{"compound": "vacant O site in amorphous In–Zn oxide (In:Zn = 5:1)", "system": "n = 21 electron-trap sites, E_F = E_CBM", "method": "HSE06", "remark": "a learned potential made the glass; not checked against measurements", "fraction of sites with stable charge state +2 [%]": 95, "fraction of sites with stable charge state 0 [%]": 5}
{"compound": "single niobium adatom on a bare RuAl(110) surface", "method": "transition-state theory on RPBE with rev-vdW-DF2's prefactor", "remark": "the same calculation in r2SCAN+rVV10 missed its lab check on barriers", "hopping rate per path in the easiest direction at 25 °C [s⁻¹]": 1.2e-10, "hopping rate per path in the easiest direction at 100 °C [s⁻¹]": 4e-06, "hopping rate per path in the easiest direction at 250 °C [s⁻¹]": 0.57, "hopping rate per path in the easiest direction at 400 °C [s⁻¹]": 410}
{"compound": "w-AlN(0001) capacitor (Pt(111) electrodes, shorted, V = 0)", "system": "8 cation planes thick, fcc Pt strained to fit the film, abrupt single-domain model, with 1 N added for each outermost cation at its top interface, polarized toward the top interface", "method": "PBEsol on r2SCAN+rVV10 geometries", "remark": "not checked against measurements; an electrode reconstructed", "electric field across the film thickness (negative when opposing the polarisation) [MV/cm]": -6.1}
{"compound": "gallium antimonide", "space_group": "F-43m", "system": "PKA on the Ga sublattice, E_recoil = 6.91 eV, single run, T = 0 K, N = 144 atoms, CN = 4 (Sb), PKA direction [0.34 0.92 -1], 49° off the PKA→Sb bond vector, impact parameter b = 1.1 Å to Ga 4.2 Å ahead", "method": "RPBE on r2SCAN geometries", "remark": "not checked against measurements", "max. PE over trajectory frames (perfect lattice taken as zero) [eV]": 5.22}
{"compound": "clean Pd(111)", "system": "ordered monolayer of the carboxylic acid C7H6O2 (R-COOH → RCOO* + ½ H2, R = phenyl), areal density 5.09 nm⁻², 2-molecule supercell", "method": "rev-vdW-DF2", "remark": "r2SCAN+rVV10's magnetism here may be an artefact; without spin, though the layer may be magnetic", "average number of bonds formed with the substrate [per molecule]": 2, "average adsorbate–substrate bond length d(O–Pd) [Å]": 2.09}
{"compound": "antipolar orthorhombic (Pbca) ZrO2 with Ga on 6.25% of the cation sites and compensating vacancies on 1.56% of the O sites", "system": "clamped to the polar phase's (001) plane at +2% biaxial strain, in its own lowest orientation, one quasi-random Zr30Ga2O63 cell", "method": "r2SCAN+rVV10", "remark": "not checked against measurements", "smallest pseudocubic lattice constant [Å]": 4.942, "intermediate-length cell edge in the pseudocubic setting [Å]": 5.152, "long-axis lattice parameter of the pseudocubic cell [Å]": 5.366}
{"compound": "the reaction O2* → 2 O* on Ru(0001) precovered with 9.8 CO per nm²", "system": "1.02 nm² cell", "method": "rev-vdW-DF2", "remark": "this method missed its lab check on clean surfaces' barriers", "transition-state energy relative to the adsorbed reactant [eV]": 0.11, "E_a,rev (from separately adsorbed products) [eV]": 3.35}
{"compound": "hydroxylated bixbyite Y2O3(111) surface with 3.1 bridging OH groups per nm²", "system": "F atom (in C2F3O2; bonded to C; one of 2 alike) of the adsorbed product of the step OH* + CF3COOH → O2CCF3* + H2O, adsorption density 0.52 nm⁻²", "method": "HSE06 ΔSCF on r2SCAN+rVV10 geometries", "remark": "its lab check passed, but had no case like this; the product may have lower forms", "F 1s binding energy (referenced to the vacuum level of the adsorbate-free surface, calibrated to one measured line) [eV]": 693.30}